DFT results

Calculations on V4Au2CN [P-3m1] with r2SCAN meta-GGA yield a wavelength of the dip in R(λ) of 720 nm and a reflectance at the local minimum of the reflection spectrum of 57 %.

Calculations on SrIrIn3Ga [No. 51] with r2SCAN meta-GGA yield an average imaginary part of the interband relative permittivity (800–2500 nm) of 25.

With r2SCAN meta-GGA, we obtain for CuSi2P3 [No. 44] a n(Cu 3d) per atom summed over filled states of 9.7, an occupied Cu 3d band centre relative to EF of -3.54 eV, a n(Si 3p) per atom summed over filled states of 2.4, a n(P 3p) per atom summed over filled states of 3.8 and an occupied P 3p band centre relative to EF of -4.82 eV.

Calculations on KSnS4 [No. 14] with r2SCAN+rVV10 yield an E_form of -0.70 eV per atom.